Simulation summary

| Compound | Space group | Case | Functional | Remark | Shortest In–In distance [Å] | d_min(In–Cu) [Å] | Shortest Cu–Cu distance [Å] |
|---|---|---|---|---|---|---|---|
| copper | Fm-3m, cubic | randomly distributed In_Cu substitutional defects, c = 25.0/100 per lattice site | PBEsol | the lattice partly rebuilt itself on relaxing; a cell changed shape, which a film might not allow | 2.80 | 2.48 | 2.35 |